Computed values

Formula  Space group  Case  Theory  Remark  Result
periclase (magnesium monoxide)  -  lead substituting for magnesium, net charge +2 per defect, number density 1 x 10^20/cm^3, scattering by free charge carriers excluded  r2SCAN + T-matrix and Boltzmann transport  this method missed its lab check on dopants that give free carriers  mean phonon-defect scattering rate from the mass change alone (2 THz) 15 ns⁻¹; mean phonon-defect scattering rate from the mass change alone (3 THz) 680 ns⁻¹; mean phonon-defect scattering rate from the mass change alone (4 THz) 150 ns⁻¹; mean phonon-defect scattering rate from the mass change alone (6 THz) 45 ns⁻¹; mean phonon-defect scattering rate from the mass change alone (8 THz) 27 ns⁻¹; mean phonon-defect scattering rate from the mass change alone (12 THz) 22 ns⁻¹
single Fe adatom at a square-microfacet (A-type) step on the Os(0001) surface  -  -  transition-state theory on r2SCAN+rVV10  this method missed its lab check on barriers  rate per path of descending the step by a hop (25 °C) 650 s⁻¹; rate per path of descending the step by a hop (100 °C) 57000 s⁻¹; rate per path of descending the step by a hop (250 °C) 9.6e+06 s⁻¹; rate per path of descending the step by a hop (400 °C) 1.6e+08 s⁻¹
gaseous NbCl5(OH2)  -  name: aquapentachloroniobium  binary-encounter-Bethe (BEB) theory on G0W0 levels//ωB97X-D3(BJ)  not checked against measurements  total electron-impact ionization cross section at 12 eV 0.431 Å²; total electron-impact ionization cross section at 15 eV 3.59 Å²; total electron-impact ionization cross section at 20 eV 9.56 Å²; total electron-impact ionization cross section at 30 eV 17.3 Å²; total electron-impact ionization cross section at 50 eV 23.3 Å²; total electron-impact ionization cross section at 70 eV 24.3 Å²
BH2N(C(CH3)(NCH3))(CH3) adsorbed on Co(0001)  -  -  detailed balance with unit sticking on rev-vdW-DF2  this method missed its lab check on binding energies; a lower, chelated state may have been missed  log10 of the desorption rate constant in s⁻¹ (300 °C) -1.1; log10 of the desorption rate constant in s⁻¹ (400 °C) 1.9
gas-phase ligand-exchange TS for TiBr4 + Ga(CH3)3 → Ti(CH3)Br3 + Ga(CH3)2Br  -  step 1 of the 2-step singlet mechanism  ωB97X-D3(BJ)  -  magnitude of the imaginary frequency 20 cm-1; Ti-Ga distance (additional bond between the two reactants) 2.69 Å; Ti-Ga Mayer bond order (additional bond between the two reactants) 0.24; Ti-C distance (additional bond between the two reactants) 2.58 Å; Ti-C Mayer bond order (additional bond between the two reactants) 0.39; total Hirshfeld charge on the first reactant's atoms -0.10 e
the reaction Ir(EtCp)(cod)* → Ir(cyclo[C(CHCH3)CHCHCHCH])(cod)* + H* on Ir(211) precovered with 7.7 NH per nm²  -  1.82 nm² cell, cod: 1,5-cyclooctadiene  harmonic transition-state theory on RPBE//rev-vdW-DF2  may be too fast, as any rise to the separated fragments isn't counted  log10 of the reaction probability per collision from the gas (300 °C, if the layer doesn't block it) -23.2
polar orthorhombic (Pca21) Hf0.5Zr0.5O2 with Se on 6.25% of the anion sites  -  stress-free, one quasi-random Hf16Zr16O60Se4 cell, uniform polarization reversal with oxygen crossing the cation planes, through Pbcm  LDA  the same calculation in r2SCAN+rVV10 missed its lab check; real films switch at far lower fields  intrinsic coercive field from the path's steepest slope (forward) 7.7 MV/cm; intrinsic coercive field from the path's steepest slope (backward) 7.4 MV/cm
near-interface P_In in the pseudomorphic In0.5Ga0.5As/InP(001) heterostructure  -  InP side of interface 1, depth 3.8 Å, 4 P first neighbours  HSE06  one site in one model; this method missed its lab check  isotropic P-31 hyperfine coupling of the atom with the most spin (charge state +1) 778.9 MHz
beta-trisilicon tetranitride  P63/m, no. 176  titanium substituting for silicon adjacent to a nitrogen-site vacancy, 3-coordinate N site, mean N–Si bond length 1.73 Å, spin-only moments 0 μB (charge +3) and 1 μB (charge +2), charge +3 in a higher-lying local minimum  DD-r2SCAN + one-dimensional multiphonon theory with HSE06 coupling  one charge is never the lowest (negative U); the repulsion is overstated; depends on where the coupling is taken; such values missed their lab check badly, and real capture can be far faster  direct multiphonon capture cross-section at 300 K (hole capture at charge +2) 5.4e-24 cm²
HfZrO4  Pc  N on O's site, on the O site with 2 Hf + 2 Zr neighbours at a mean 2.19 Å, net spin 0 μB at charge +5 and 1 μB at charge +4, in a metastable form at charge +5  r2SCAN  it has rearranged away from the named sites; one charge is never the lowest (negative U); an unsure charge correction; one charge would lose its carrier to a band; a lower structure may be missing; from an extrapolated curve; such values missed their lab check  relaxation energy (charge +5, from the geometry of charge +4) 0.77 eV; Huang Rhys factor (charge +5, from the geometry of charge +4) 21
wurtzite aluminium nitride  P63mc, no. 186  calcium substituting for aluminum, charge +1, spin 1, about Cs symmetry, nucleus: Al with 4 N at 1.86 to 1.91 Å, 1.91 Å from the atom with the most spin, mean of 2 alike  r2SCAN on HSE06 geometries  -  quadrupole coupling eQVzz/h of ²⁷Al 5.82 MHz; net spin on the atom (in its Voronoi cell) -0.005 electrons
ZnInGaO4  R3m  Co on In's site, ordered model, charge +1, 1 unpaired electron  PBEsol (partly with r2SCAN force constants) + T-matrix  not checked against measurements; the defect's scattering is probably a little low; a charged defect's resonance can depend on the cell's size; leaves out scattering by the defect's spin or reorientation; the change in the bonds probably reaches beyond the atoms calculated; the real, disordered material conducts heat much less well; sensitive to a small gap between the defect's levels  lowest resonant phonon-scattering frequency (sharp or broad, from the scattering phase shifts) 2.5 THz